Calculated properties

Compound, System, Functional, Remark, Only stable charge state within the gap of amorphous In2O3 [e]
V_O + 2 F near the a-HfO2/a-In2O3 interface, 1.0 Å into the a-HfO2 from interface 1, hybrid DFT (HSE06), one site in one model; shallow levels aren't counted, 0.00